First-principles data

Task: estimate the r²SCAN+rVV10 result for the reaction Ga* + F* + SiH4(g) → GaH* + SiH3F(g) at a top Ga atom (originally bonded to 5 F) on (01-12) GaF$_3$ at the fivefold site (A = 2.01 nm² per surface cell) (remark: not checked against measurements; a state may be metastable).
Answer: ligand-uptake reaction energy 0.22 eV